DFT results

With SevenNet-l3i5 (machine-learned potential), we obtain for GaInP₂ in Cmmm a mixing energy relative to GaP and InP in the P42/mnm structure of 10.13 meV per atom.
With SevenNet-l3i5 (machine-learned potential), we obtain for InGa3P4 in Amm2 a mixing energy relative to GaP and InP in the P42/mnm structure of 14.14 meV per atom.